Computed values

Compound & Symmetry & System & Method & Remark & Result \\
\hline
MnPtCo2 & P4/mmm & - & SevenNet-l3i5 (machine-learned potential) & - & volume 13 Å³/atom \\
Ir1 La6 O12 & R-3 & +2% biaxial strain in the (0001) plane & hybrid DFT (HSE06) & doubtful: the run may have ended in a false, metastable or unconverged electronic or spin state & computed band gap 0.6 eV \\
PbGeAs2 & I-42d & - & DFT (r2SCAN) & - & onset of strong absorption (10 per μm) 1.057 eV; reflectance at 589 nm 56.23 %; refractive index at 589 nm 4.100; extinction coefficient at 589 nm 3.385; refractive index at 193 nm 0.934; extinction coefficient at 193 nm 2.210 \\
Au6 Cr1 Hf1 & P4/mmm & - & DFT (PBEsol) & not the ground state & volume 17 Å³/atom \\
F2 I1 La1 & R-3m & +1.5% biaxial strain in the (0001) plane & PET-OMAD-S+D3(BJ) (machine-learned potential) & - & volume 21 Å³/atom \\
Al7As3P4 & R3m & - & SevenNet-l3i5 (machine-learned potential) & without LO-TO splitting & top optical phonon 427 cm-1 \\
Cd1 Pb4 Te5 & Immm & - & DFT (PBEsol) & doubtful: the gap is so narrow that the bands may be crossed or inverted & computed smallest direct gap 0.826 eV \\
LiHf2Cl6 & P-31m & at 1.5 GPa & HISS & - & volume 21 Å³/atom \\